Computed values

At the CCSD(T)//ωB97X-D3(BJ) level, gaseous FeCl2 (name: iron dichloride) (remark: not checked against measurements) shows a vertical ionization energy of 10.26 eV, an adiabatic ionization energy of 10.10 eV, a vertical electron affinity of 1.95 eV, an adiabatic electron affinity of 1.96 eV and an anion vertical detachment energy of 2.02 eV.
According to ωB97M-V//ωB97X-D3(BJ), gaseous NMe2Pr (name: N,N-dimethylpropylamine) has a vertical ionization energy of 8.28 eV and an adiabatic ionization energy of 7.54 eV.
According to B2GP-PLYP-D3(BJ)//ωB97X-D3(BJ), gaseous CuCp(NMe3) (name: (cyclopentadienyl)(trimethylamine)copper) (remark: not checked against measurements; the double hybrid and the other functionals disagree) has a vertical ionization energy of 7.60 eV.
According to r2SCAN-D4//ωB97X-D3(BJ), gaseous BMe2(OtBu) (name: (tert-butoxy)dimethylborane) (remark: not checked against measurements) has a vertical ionization energy of 9.31 eV and an adiabatic ionization energy of 8.74 eV.
At the B2GP-PLYP-D3(BJ)//ωB97X-D3(BJ) level, gaseous V(OMe) (name: methoxovanadium) (remark: not checked against measurements) shows a vertical ionization energy of 6.61 eV, an adiabatic ionization energy of 6.34 eV, a vertical electron affinity of 0.62 eV, an adiabatic electron affinity of 0.67 eV and an anion vertical detachment energy of 0.71 eV.
At the CCSD(T)//ωB97X-D3(BJ) level, gaseous ZnMeCl (name: chloro(methyl)zinc) shows a vertical ionization energy of 10.99 eV.
According to CCSD(T)//ωB97X-D3(BJ), gaseous GeCl(NMe2) (name: chloro(dimethylamido)germanium) (remark: not checked against measurements) has a vertical ionization energy of 9.11 eV, an adiabatic ionization energy of 8.52 eV, a vertical electron affinity of 0.12 eV, an adiabatic electron affinity of 0.53 eV and an anion vertical detachment energy of 1.39 eV.
According to PBE0-D3(BJ)//ωB97X-D3(BJ), gaseous ZnH(iPr) (name: hydrido(isopropyl)zinc) (remark: not checked against measurements) has a vertical ionization energy of 8.79 eV and an adiabatic ionization energy of 8.16 eV.